{"formula": "La2Os3B5", "sg": "C2", "xc": "r2SCAN", "density [g cm⁻³]": 10.25, "decomposition energy ΔE_d (compound minus competing phases) [meV/atom]": 0, "cohesive energy E_c [eV per atom]": 6.86, "D(E_F) [per eV per atom]": 0.40}
{"formula": "tetragonal VBa₂O₄", "sg": "I4/mmm", "xc": "PBE+U", "density [g cm⁻³]": 5.96}